DFT results

At the PBEsol level, a neutral vacancy on the palladium sublattice (V_Pd) (next to 4 La and 8 Pd) in LaPd6In (P4/mmm) (32-atom cell, μi = μi(pure element)) shows a formation energy of 1.2 eV. According to r2SCAN, the (001) surface of HfTi5In6 (Immm) (12.6 Å thick layer) has an E_vac − EF of 4.2 eV. According to MS1, the (101) surface of Pd4Ni (I4/mmm) (8.1 Å thick layer) has a DOS within ~0.2 eV of EF of 0.839 states/eV per atom, a spin polarization near the Fermi level of -55.65 % and a maximum site-projected spin moment of 1.312 Bohr magnetons. According to rMS-RPBEl, the (110) surface of strontium pyroniobate (C2/m) (11.2 Å thick layer) has an electron affinity χ of 1.6 eV. At the PBEsol level, the (110) surface of L10 VRh (21.0 Å thick layer) shows an E_vac − EF of 4.7 eV. At the LDA level, a (10-10) film of cadmium selenide (≈11 Å thick, Se → Te substitution at the outermost Se sites) shows a valence band maximum below the vacuum level of 5.2 eV. At the r2SCAN level, a (110) film of Ni4Zn (about 12 Å thick ({210} on the underlying cubic axes), with Co for the outermost Ni) shows a DOS within ~0.2 eV of EF of 0.938 states/eV per atom, a spin polarization near the Fermi level of -64.17 % and a maximum site-projected spin moment of 2.027 Bohr magnetons. According to PBEsol, TaMnPt2 (I4/mmm) has a B0 of 250 GPa. At the r2SCAN level, InGaAl4Sb4As2 (Cm) shows a harmonic mean of the directional hole effective masses of 0.142 m₀ and an enthalpy of mixing ΔH_mix from the Cm end members InGaAl4Sb6 and InGaAl4As6 of 34.08 meV per atom. According to PBEsol, Sc4PtCu2Al (R-3m) has a cell volume per atom of 17 Å^3/atom. According to PBEsol, the (10-10) surface of Ca6Pd2Ge (P-62m) (20.1 Å thick layer) has a DOS within ~0.2 eV of EF of 0.762 states/eV per atom. At the HSE06 level, the (010) surface of Pd2In (Pnma) (4.2 Å thick layer) (remark: doubtful: the cells may differ in a second way, such as a distortion that only some of them made, so their differences needn't come from the stated change) shows an E_vac − EF of 4.4 eV. According to AM05, a neutral Au vacancy in Ta3Au (P4/mmm) (32-atom cell, Ta-rich) (remark: doubtful: it includes the strain energy of another functional's geometry) has a formation energy of 2.6 eV. At the HSE06 level, Co2ZrGe2 (Fmmm) shows an elastic tensor component C33 of 316.2 GPa, an elastic tensor component C44 of 103.4 GPa, a Hill-averaged Poisson ratio of 0.264, a polycrystalline longitudinal sound velocity of 6.207 km/s, a transverse wave speed cT in a polycrystalline solid of 3.514 km/s and a ΘD (elastic) of 480.3 K. At the HSE06 level, substitutional aluminum on the zinc site (Al_Zn) in AgZn2Ga (P4/mmm) (site fraction 1/16) shows an energy of substitution of 0.2 eV. At the PBEsol level, a neutral fluorine interstitial defect (F_i) in BaOsFeO6 (P312) (27 atoms/cell) shows a DOS within ~0.4 eV of EF of 0.379 states/eV per atom, a spin polarization near the Fermi level of -48.50 %, a net μ_spin per cell of 4.912 Bohr magnetons and a maximum site-projected spin moment of 2.552 Bohr magnetons. According to HSE06+D3(BJ), W4ReS9Te (Cm) has a total magnetic moment per atom of 0.1 Bohr magnetons per atom. At the GAM level, substitutional tin on the copper site (Sn_Cu) in cubic copper(I) nitride (site fraction 1/24) (remark: doubtful) shows an energy of substitution of 0.6 eV. At the rev-vdW-DF2 level, S substituting for Se (site 4 of 6) in Pt5Se6Te4 (P3m1) (1 in 18) (remark: doubtful: it includes the strain energy of another functional's geometry) shows an energy of substitution of -0.1 eV. According to PBEsol, Ni5Ga2Sb (I4/mmm) has a lowest optical phonon frequency at Γ (imaginary shown as negative) of 111.8 cm-1. At the PBEsol level, P substituting for N in BaLaNO (Pmc21) (12.5% P) shows a calculated largest Eg near the Fermi energy of 1.188 eV and a calculated HOMO-LUMO energy gap ΔEHL of 1.188 eV. At the r2SCAN level, a neutral yttrium-on-aluminum antisite defect (Y_Al) in YPd2Al (P63/mmc) (32 atoms/cell) shows a DOS within ~0.4 eV of EF of 0.519 states/eV per atom. When bulk WRh (phase not stated) is measured, the band gap is 0 eV (a metal, no gap). According to MVS, the (101) surface of WRh (P4/mmm) (11.2 Å thick layer) has a calculated electronic band gap of 0.0 eV. According to HSE06, a (100) film of YHfSb (thickness ≈ 8 Å, indices referred to the ordered cell, Lu substituted for the outermost Y) has a calculated electronic band gap of 0.0 eV.